With DD-PBE0 on HSE06 geometries, we obtain for O-site S neighboring Hf-site Zr (SO–ZrHf) in baddeleyite-type HfO2 (charge +1, spin 1/2, on the O site with 3 Hf at a mean 2.08 Å, about C1 symmetry, nucleus: S with 2 O at 2.35 to 2.58 Å, 3 Hf at 2.43 to 2.78 Å and 1 Zr at 2.89 Å, part of the defect and with the most spin) (remark: this charge is never the stable one; the isotropic part lacks core polarization) an isotropic ³³S hyperfine coupling a of 24.9 MHz and an axial ³³S hyperfine coupling b (A∥ = a + 2b) of 58.3 MHz. Calculations on Si-site Mg neighboring O-site S (MgSi–SO) in α-quartz SiO2 [P3_221] (charge +1, spin 1/2, about C1 symmetry, nucleus: S with 1 O at 1.59 Å and 1 Si at 2.32 Å, part of the defect and with the most spin) with HSE06 (remark: this charge is never the stable one; the isotropic part lacks core polarization) yield an isotropic ³³S hyperfine coupling a of 53.4 MHz and an axial ³³S hyperfine coupling b (A∥ = a + 2b) of 77.0 MHz. Calculations on a substitutional Au impurity neighboring a substitutional S impurity (AuSi–SSi) in diamond cubic Si (charge +1, spin 1, about C3v symmetry, nucleus: S with 3 Si at 2.32 Å and 1 Au at 2.71 Å, part of the defect, 2.71 Å from the atom with the most spin) with PBEsol on HSE06 geometries (remark: the ground state is unsure; the isotropic part lacks core polarization) yield an isotropic ³³S hyperfine coupling a of -1.07 MHz and an axial ³³S hyperfine coupling b (A∥ = a + 2b) of -0.45 MHz. With DD-PBE0 on HSE06 geometries, we obtain for S on N's site next to S on N's site in wurtzite AlN [P63mc] (charge -1, spin 1/2, about Cs symmetry, nucleus: S with 4 Al at 2.21 to 2.37 Å, part of the defect, 3.35 Å from the atom with the most spin) (remark: the isotropic part lacks core polarization) an isotropic ³³S hyperfine coupling a of 0.55 MHz and an axial ³³S hyperfine coupling b (A∥ = a + 2b) of 0.07 MHz. Calculations on Ga-site Li neighboring O-site S (LiGa–SO) in beta-Ga2O3 [C2/m] (charge +1, spin 1/2, on the Ga site with 4 O at a mean 1.84 Å and the O site with 3 Ga at a mean 1.91 Å, about C1 symmetry, nucleus: S with 1 O at 1.59 Å, 1 Ga at 2.38 Å and 1 Li at 2.47 Å, part of the defect and with the most spin) with HSE06 (remark: this charge is never the stable one; the isotropic part lacks core polarization) yield an isotropic ³³S hyperfine coupling a of 34.1 MHz and an axial ³³S hyperfine coupling b (A∥ = a + 2b) of 73.5 MHz. Calculations on a substitutional Be impurity neighboring a substitutional S impurity (BeC–SC) in diamond (C) (charge -1, spin 1/2, about Cs symmetry, nucleus: S with 3 C at 1.70 to 1.78 Å and 1 Be at 1.76 Å, part of the defect and with the most spin) with PBEsol on HSE06 geometries (remark: the isotropic part lacks core polarization) yield an isotropic ³³S hyperfine coupling a of 13.6 MHz and an axial ³³S hyperfine coupling b (A∥ = a + 2b) of 19.2 MHz.